Computed values

1. CuAgF<sub>6</sub> (P312), +3.6% shear deformation between [1-100] and [0001]: DFT-PBEsol reflectance R at λ = 589 nm 55.07 %, RI at 589 nm 1.412, extinction coefficient at 589 nm 2.598, RI at 193 nm 0.926, extinction coefficient at 193 nm 0.140
2. graphite (carbon) (P6<sub>3</sub>/mmc), +1.5% strain applied along the [1-100] axis: MS2 reflectance R at λ = 589 nm 27.38 %, RI at 589 nm 2.505, extinction coefficient at 589 nm 1.230, RI at 193 nm 0.805, extinction coefficient at 193 nm 0.564 [lab value: unstrained C (graphite, P63/mmc): refractive index 2.5 (at 589 nm)]